DFT results

Calculations on Si79N16H5 glass (2.418 g/cc) with r2SCAN+rVV10 (remark: a learned potential made the glass) yield a vibrational specific heat (harmonic, T = 100 K) of 0.271 J/(g K), a vibrational specific heat (harmonic, T = 150 K) of 0.439 J/(g K), a vibrational specific heat (harmonic, T = 200 K) of 0.570 J/(g K), a vibrational specific heat (harmonic, T = 250 K) of 0.666 J/(g K), a vibrational specific heat (harmonic, T = 300 K) of 0.736 J/(g K) and a vibrational specific heat (harmonic, T = 400 K) of 0.828 J/(g K). With r2SCAN+rVV10, we obtain for Si0.66B0.27Ba0.07O1.328N0.311 glass (remark: a learned potential made the glass) a vibrational specific heat (harmonic, T = 100 K) of 0.241 J/(g K), a vibrational specific heat (harmonic, T = 150 K) of 0.372 J/(g K), a vibrational specific heat (harmonic, T = 200 K) of 0.486 J/(g K), a vibrational specific heat (harmonic, T = 250 K) of 0.584 J/(g K), a vibrational specific heat (harmonic, T = 300 K) of 0.668 J/(g K) and a vibrational specific heat (harmonic, T = 400 K) of 0.798 J/(g K). Calculations on 64.5TiO2–21.5SiO2–7.5La2O3–6.5HfO2 glass (mol%) with r2SCAN+rVV10 (remark: a learned potential made the glass) yield a vibrational specific heat (harmonic, T = 100 K) of 0.207 J/(g K), a vibrational specific heat (harmonic, T = 150 K) of 0.325 J/(g K), a vibrational specific heat (harmonic, T = 200 K) of 0.418 J/(g K), a vibrational specific heat (harmonic, T = 250 K) of 0.490 J/(g K), a vibrational specific heat (harmonic, T = 300 K) of 0.546 J/(g K) and a vibrational specific heat (harmonic, T = 400 K) of 0.620 J/(g K). With r2SCAN+rVV10, we obtain for C58H42 glass (1.944 g/cc) (remark: a learned potential made the glass; the glass is under strong stress) a vibrational specific heat (harmonic, T = 100 K) of 0.214 J/(g K), a vibrational specific heat (harmonic, T = 150 K) of 0.396 J/(g K), a vibrational specific heat (harmonic, T = 200 K) of 0.587 J/(g K), a vibrational specific heat (harmonic, T = 250 K) of 0.784 J/(g K), a vibrational specific heat (harmonic, T = 300 K) of 0.982 J/(g K) and a vibrational specific heat (harmonic, T = 400 K) of 1.36 J/(g K). With r2SCAN+rVV10, we obtain for amorphous Al72La28 oxide (remark: a learned potential made the glass) a vibrational specific heat (harmonic, T = 100 K) of 0.196 J/(g K), a vibrational specific heat (harmonic, T = 150 K) of 0.306 J/(g K), a vibrational specific heat (harmonic, T = 200 K) of 0.399 J/(g K), a vibrational specific heat (harmonic, T = 250 K) of 0.472 J/(g K), a vibrational specific heat (harmonic, T = 300 K) of 0.529 J/(g K) and a vibrational specific heat (harmonic, T = 400 K) of 0.606 J/(g K). With r2SCAN+rVV10, we obtain for 75.8SiO2–15.5Li2O–8.7B2O3 glass (mol%) (remark: a learned potential made the glass) a vibrational specific heat (harmonic, T = 500 K) of 1.10 J/(g K) and a vibrational specific heat (harmonic, T = 600 K) of 1.18 J/(g K). Calculations on amorphous GeSe2 with r2SCAN+rVV10 (remark: a learned potential made the glass) yield a vibrational specific heat (harmonic, T = 500 K) of 0.317 J/(g K) and a vibrational specific heat (harmonic, T = 600 K) of 0.319 J/(g K). Calculations on glassy Co42Fe27Ta18Ni13 with r²SCAN (remark: a learned potential made the glass) yield a vibrational specific heat (harmonic, T = 500 K) of 0.303 J/(g K) and a vibrational specific heat (harmonic, T = 600 K) of 0.306 J/(g K). Calculations on 68.4ZnO–26.3GeO2–5.3Ga2O3 glass (mol%) with r2SCAN+rVV10 (remark: a learned potential made the glass) yield a vibrational specific heat (harmonic, T = 500 K) of 0.580 J/(g K) and a vibrational specific heat (harmonic, T = 600 K) of 0.599 J/(g K). Calculations on amorphous Si67B33 oxide with r2SCAN+rVV10 (remark: a learned potential made the glass) yield a vibrational specific heat (harmonic, T = 500 K) of 1.03 J/(g K) and a vibrational specific heat (harmonic, T = 600 K) of 1.11 J/(g K). Calculations on 88.9SnO2–11.1Ga2O3 glass (mol%) with r2SCAN+rVV10 (remark: a learned potential made the glass) yield a vibrational specific heat (harmonic, T = 500 K) of 0.462 J/(g K) and a vibrational specific heat (harmonic, T = 600 K) of 0.478 J/(g K). With r2SCAN+rVV10, we obtain for 85.1SiO2–14.9P2O5 glass (mol%) (remark: a learned potential made the glass; the cells have voids) a vibrational specific heat (harmonic, T = 100 K) of 0.267 J/(g K), a vibrational specific heat (harmonic, T = 150 K) of 0.414 J/(g K), a vibrational specific heat (harmonic, T = 200 K) of 0.538 J/(g K), a vibrational specific heat (harmonic, T = 250 K) of 0.643 J/(g K), a vibrational specific heat (harmonic, T = 300 K) of 0.731 J/(g K) and a vibrational specific heat (harmonic, T = 400 K) of 0.868 J/(g K).